Calculated properties

formula; space group; system; functional; result
RhIrSe3; P21/c; (001) surface; r2SCAN+rVV10; E_surf 0.95 J/m^2
Pb1 Pt1 S3; Pnma, No. 62; temperature: 300; derived from AMSET without the carriers' screening of phonons (r2SCAN's bands fitted to HSE06's, with spin-orbit coupling), and from the phonons' Boltzmann equation (r2SCAN+rVV10); dimensionless figure of merit at 600 K, optimised over electron concentration, with the phonon thermal conductivity scaled from 300 K 0.5
Ta7W; Im-3m; -; DFT (r2SCAN); formation enthalpy -0.01 eV atom⁻¹
BeAl2TiO6; Pnma; -; r2SCAN+U; theoretical energy band gap 3.96 eV
Hf1 In3 O6; R-3, No. 148; -; DFT (r2SCAN); "modulus of rigidity 44 GPa; Young's modulus (Y) 121 GPa"
Al4 Be16 Re1 Rh3; P-43m, No. 215; -; DFT (r2SCAN); formation enthalpy -0.50 eV atom⁻¹
Li13Cr3Mn2Si10HF10; P4/mmm; (001) surface, no spin; DFT (r2SCAN); E_surf 0.27 J/m^2
Al1 Tb3; Pm-3m, No. 221; -; DFT (r2SCAN); bulk modulus B 51 GPa